r2SCAN+rVV10 predicts that a free-standing (100) film of 3 cation layers cut from rutile (P42/mnm) SnO2 (bare) (remark: not checked against measurements; the k-mesh can miss a band edge) has an ionisation energy (mean of both faces) of 8.27 eV, an electron affinity (mean of both faces) of 6.13 eV and a calculated band gap (counting any surface states) of 2.1 eV. PBEsol on r2SCAN+rVV10 geometries gives tetragonal (P4mm) BaTiO3(001) sandwiched between short-circuited Ir(001) electrodes (16 cation planes thick, ending in TiO2 below and BaO above, fcc Ir strained to fit the film, abrupt single-domain model, at the bottom electrode) (remark: the same calculation in r2SCAN+rVV10 missed its lab check; carriers spilled into the film in r2SCAN+rVV10, so barriers and fields reflect a pinned band edge, not the interface; includes any change in the interface's bonding) a change in the electron barrier on polarization switching (pointing away from the electrode minus toward it) of 0.55 eV.